Computed values

TiVMoIr (No. 216); r2SCAN; Ti 3d partial density of states at the Fermi level per eV per Ti atom: 0.18; V 3d partial density of states at the Fermi level per eV per V atom: 0.33; Mo 4d partial density of states at the Fermi level per eV per Mo atom: 0.19; Ir 5d partial density of states at the Fermi level per eV per Ir atom: 0.086
In₆SbO₁₂ (No. 148); r2SCAN; In 5s partial density of states at the Fermi level per eV per In atom: 0.004; In 5p partial density of states at the Fermi level per eV per In atom: 0.005; Sb 5s partial density of states at the Fermi level per eV per Sb atom: 0.00; Sb 5p partial density of states at the Fermi level per eV per Sb atom: 0.002; O 2p partial density of states at the Fermi level per eV per O atom: 0.62
Y₂Fe₂Co₁₅ (No. 166); r2SCAN; Y 4d partial density of states at the Fermi level per eV per Y atom: 0.38; Fe 3d partial density of states at the Fermi level per eV per Fe atom: 0.45; Co 3d partial density of states at the Fermi level per eV per Co atom: 0.61
CaSnBi (Cmcm); r2SCAN+rVV10; Ca 3d partial density of states at the Fermi level per eV per Ca atom: 0.36; Sn 5s partial density of states at the Fermi level per eV per Sn atom: 0.059; Sn 5p partial density of states at the Fermi level per eV per Sn atom: 0.64; Bi 6s partial density of states at the Fermi level per eV per Bi atom: 0.029; Bi 6p partial density of states at the Fermi level per eV per Bi atom: 0.35